DFT results

DFT (r2SCAN) run on α-GaN, As_N-F_N associate, charge state +2, Cs symmetry finished: average distance between the defect F and its 3 neighbouring Ga atoms in a supercell of 72 lattice sites sampled at a single k-point = 2.179 Å, total spin moment m_spin = 0 μ_B